PBEsol predicts that the (10$\bar{1}$0) face of wurtzite cuprous chloride in P6$_3$mc (d$_{slab}$ = 16.6 Å) has an electron affinity of 4.35 eV.

PBE gives the (100) surface of GaAl2As3 in Imm2 (6.1 Å film) an electron affinity of 4.90 eV.